Calculated properties

According to HSE06, the $\mathrm{Si_{Hf}}$–$\mathrm{Ta_{Hf}}$ center in monoclinic HfO$_{2}$ (charge 0, spin 1/2, about C1 symmetry, nucleus: Hf with 7 O at 2.04 to 2.24 Å, 3.46 Å from the atom with the most spin) (remark: hardly checked against measurements for such a metal; the isotropic part lacks core polarization) has an A$_{iso}$(¹⁷⁷Hf) of 14.5 MHz and an axial part (A∥ − A$_{iso}$)/2 of the ¹⁷⁷Hf hyperfine tensor of 1.02 MHz.